Q: What does harmonic transition-state theory on RPBE//rev-vdW-DF2 give for the reaction Ir(CH2CHCHCH2)(Cp)* + O* → Ir(cyclo[CCHCHCHCH])(CH2CHCHCH2)* + OH* on Ir(111) precovered with 7.4 O per nm² (A = 1.61 nm²) (remark: may be too fast, as any rise to the separated fragments isn't counted)?
A: The log10 of the forward rate constant in site⁻¹ s⁻¹ at 200 °C and unit coverages is 7.0, the log10 of the forward rate constant in site⁻¹ s⁻¹ at 300 °C and unit coverages is 8.2 and the log10 of the forward rate constant in site⁻¹ s⁻¹ at 400 °C and unit coverages is 9.0.

Task: estimate the harmonic transition-state theory on optB88-vdW//rev-vdW-DF2 result for the reaction Ru(acac)3* → Ru(acac)2* + acac* on Al-terminated RuAl(100) precovered with 14.9 Al per nm² (1.61 nm² cell, acac: acetylacetonate) (remark: the same calculation in rev-vdW-DF2 missed its lab check on clean surfaces' barriers; the layer is metastable; may be too fast, as any rise to the separated fragments isn't counted).
Answer: log₁₀ of the forward rate constant k_f (s⁻¹) at 200 °C 9.9, log₁₀ of the forward rate constant k_f (s⁻¹) at 300 °C 10.5, log₁₀ of the forward rate constant k_f (s⁻¹) at 400 °C 10.9 and log10 of the reactive sticking probability at 300 °C 0.0

Task: estimate the harmonic transition-state theory on RPBE//rev-vdW-DF2 result for the reaction RuCp(CO)* → Ru(CO)* + (Cp)* on Ru(10-15) (remark: an adsorbate's ring lies on the surface, and has nearly left its metal).
Answer: log₁₀ of the forward rate constant k_f (s⁻¹) at 200 °C 4.5, log₁₀ of the forward rate constant k_f (s⁻¹) at 300 °C 6.0 and log₁₀ of the forward rate constant k_f (s⁻¹) at 400 °C 7.1

Task: estimate the harmonic transition-state theory on rev-vdW-DF2 result for the reaction Co(tmeda)Cl2* → CoCl2* + tmeda* on Si-terminated CoSi2(111) (tmeda: tetramethylethylenediamine) (remark: this method missed its lab check on barriers).
Answer: log₁₀ of the forward rate constant k_f (s⁻¹) at 200 °C 6.6